DFT results

Q: What does ωB97M-V/SMD//B3LYP-D4 give for Ge–Ge bond scission by HF₂⁻ in water for the germanium model cluster GeF₃–GeH₃ (3 additional explicit water molecules, 1 M etchant, associative mechanism) (remark: this method missed its lab check; no saddle was found, so a constrained structure stands in for it)?
A: The ΔE‡_el (separated reactants → TS1, Ge-F bond formation) is -24.6 kJ/mol.

Task: estimate the ωB97M-V/SMD//B3LYP-D4 result for the cleavage of the Ge-H bond in Ge(GeH₃)₂F-H (Ge cluster model) by aqueous HF₂⁻ (3 additional explicit water molecules, 1 M etchant, associative mechanism) (remark: this method missed its lab check; no saddle was found, so a constrained structure stands in for it).
Answer: ΔE‡_el (separated reactants → TS1, Ge-F bond formation) -22.2 kJ/mol